Simulation summary

PBE+D3(BJ) gives rock-salt InSe an average DOS within approximately ±0.2 eV of the Fermi level of 0.493 states/eV per atom, an avg. Fermi velocity vF of 8.489 10⁵ m/s, a G_Hill of 14.50 GPa, a VRH Young's modulus of 40.08 GPa, a ΔE relative to R3m of 24.19 meV atom⁻¹ and a Hill-averaged Poisson ratio of 0.382. PBEsol predicts that C14 ZrMn2 (NSP calculation) has an average DOS within approximately ±0.4 eV of the Fermi level of 1.396 states/eV per atom and an energy referenced to the solution from a ferromagnetic initial guess of 2.59 meV per Mn atom.